Simulation summary

tetragonal ordered Ba0.5Sr0.5Cu in P4/mmm, using the BaSrZn2 cell parameters | PBEsol | ρλ perpendicular to the c-axis: 15.49 10⁻¹⁶ Ω m² | product of resistivity and electron mean free path along the c direction: 14.65 10⁻¹⁶ Ω m²
orthorhombic Ag2ZnGa in Cmmm | r²SCAN | heat of formation: 0.04 eV/atom
orthorhombic LaTaO4, (100) in-plane biaxial strain of -1.5% | DD-RSH-CAM | computed band-gap energy: 6.02 eV
monoclinic BaPbHgO2Br2 in Cm | TASK | computed direct band gap: 4.098 eV
triclinic BaSrB2O5 in P1 | PBEsol | ε(0): 8.5
orthorhombic WVO4 in Imm2 | optB86b-vdW | near-Fermi-level density of states (DOS, window half-width ≈ 0.2 eV): 0.424 states/eV per atom | spin polarization around the Fermi energy: -24.15 % | maximum local spin moment: 1.576 Bohr magnetons
trigonal MgCa2F6 in P-31m, uniaxial strain ∥ [0001]: -3% | HSE06+BSE | lowest direct exciton binding energy: 1.506 eV | first bright exciton energy EX: 7.460 eV | n at 589 nm including e–h interaction: 1.515
hexagonal ZrTaAlC in P63mc | PBEsol | C33: 275.1 GPa | C44: 128.4 GPa | Poisson's ratio νH in the Hill approximation: 0.220 | polycrystalline longitudinal sound velocity: 6.191 km/s | transverse sound velocity vt of the polycrystalline aggregate: 3.710 km/s | Debye temperature from elastic wave velocities: 491.5 K
tetragonal B2AsSb in P-4m2, shear strain of +4.5% between the [100] and [001] directions | DSH | computed band-gap energy: 1.18 eV
monoclinic Rb3Sc3Te4Se2 in C2/m | PET-MAD-S 1.6 (machine-learned potential) | VRH shear modulus G: 21.56 GPa | Young's modulus E in the Hill approximation: 53.48 GPa | highest Γ-point phonon frequency of the simulation cell: 260.3 cm^-1 | excess enthalpy over a mechanical mixture of R-3m RbScTe2 and R-3m RbScSe2: 10.67 meV atom⁻¹ | Poisson's ratio νH in the Hill approximation: 0.240 | polycrystalline longitudinal sound velocity: 3.710 km/s
monoclinic MgSc2In in C2/m | r²SCAN | cell parameter a: 6.476 Å | b lattice parameter: 6.474 Å | cell parameter along the c axis: 4.281 Å | mass per unit volume: 4.238 g/cm³ | average nearest-neighbour interatomic distance: 3.134 Å | avg. distance from Mg to its 12 NNs: 3.169 Å
tetragonal RuCuAl4 in P4/mcc | HSE06 (remark: doubtful) | near-Fermi-level density of states (DOS, window half-width ≈ 0.4 eV): 0.376 states/eV per atom